First-principles data

Within r2SCAN+rVV10, an unsupported (011) nanosheet comprising 8 cationic layers of orthorhombic Pca21-ZrO2 (top and bottom surfaces each with 5 adsorbed H2O per 38 Å² cell, polar direction c) (remark: not checked against measurements) is found to have a percent change in the distance between cation planes 1 and 2 with respect to the bulk (counting from the positively polarized surface) of -8.7 %, a percent change in the distance between cation planes 2 and 3 with respect to the bulk (counting from the positively polarized surface) of 3.7 %, a percent change in the distance between cation planes 3 and 4 with respect to the bulk (counting from the positively polarized surface) of 0.1 %, a percent change in the distance between cation planes 4 and 5 with respect to the bulk (counting from the positively polarized surface) of 1.5 %, a percent change in the distance between cation planes 5 and 6 with respect to the bulk (counting from the positively polarized surface) of 0.5 % and a percent change in the distance between cation planes 6 and 7 with respect to the bulk (counting from the positively polarized surface) of -0.8 %. Within r2SCAN+rVV10, an unsupported (101) nanosheet comprising 8 cationic layers of orthorhombic Pca21-Hf0.5Zr0.5O2 (1 × (F⁻ adsorbate on the positive side, substitutional F at an O site on the negative side) per 37 Å² cell, Hf and Zr occupying alternate planes, polar along c) (remark: not checked against measurements) is found to have a percent change in the distance between cation planes 1 and 2 with respect to the bulk (counting from the positively polarized surface) of -8.4 %, a percent change in the distance between cation planes 2 and 3 with respect to the bulk (counting from the positively polarized surface) of 0.7 %, a percent change in the distance between cation planes 3 and 4 with respect to the bulk (counting from the positively polarized surface) of 0.3 %, a percent change in the distance between cation planes 4 and 5 with respect to the bulk (counting from the positively polarized surface) of 0.4 %, a percent change in the distance between cation planes 5 and 6 with respect to the bulk (counting from the positively polarized surface) of -1.9 % and a percent change in the distance between cation planes 6 and 7 with respect to the bulk (counting from the positively polarized surface) of 5.2 %. an unsupported (100) nanosheet comprising 4 cationic layers of orthorhombic Pca21-HfO2 (top and bottom surfaces each with 2 adsorbed H2O per 25 Å² cell, polar direction c) was studied in r2SCAN+rVV10 (remark: not checked against measurements), where its percentage change from bulk in the separation of cation layers 1 and 2 (labelled from the surface inwards, mean of upper and lower faces) equals 0.2 % and its percentage change from bulk in the separation of cation layers 2 and 3 (labelled from the surface inwards, mean of upper and lower faces) equals -0.1 %. Within r2SCAN+rVV10, a free-standing (112) film of 6 cation layers cut from anatase (I41/amd) TiO2 (with 2 H2O taken up on each face per 29 Å² cell) (remark: not checked against measurements) is found to have a percentage change from bulk in the separation of cation layers 1 and 2 (labelled from the surface inwards, mean of upper and lower faces) of -1.0 %, a percentage change from bulk in the separation of cation layers 2 and 3 (labelled from the surface inwards, mean of upper and lower faces) of -0.1 % and a percentage change from bulk in the separation of cation layers 3 and 4 (labelled from the surface inwards, mean of upper and lower faces) of -0.3 %. Within r2SCAN+rVV10, an unsupported MgO(110) film (NaCl structure, Fm-3m, 16 cation layers) (nothing adsorbed on either face) (remark: this method missed its lab check) is found to have a percentage change from bulk in the separation of cation layers 1 and 2 (labelled from the surface inwards, mean of upper and lower faces) of -13.3 %, a percentage change from bulk in the separation of cation layers 2 and 3 (labelled from the surface inwards, mean of upper and lower faces) of 6.5 %, a percentage change from bulk in the separation of cation layers 3 and 4 (labelled from the surface inwards, mean of upper and lower faces) of -2.3 %, a percentage change from bulk in the separation of cation layers 4 and 5 (labelled from the surface inwards, mean of upper and lower faces) of 1.0 %, a percentage change from bulk in the separation of cation layers 5 and 6 (labelled from the surface inwards, mean of upper and lower faces) of -0.4 % and a percentage change from bulk in the separation of cation layers 6 and 7 (labelled from the surface inwards, mean of upper and lower faces) of 0.2 %.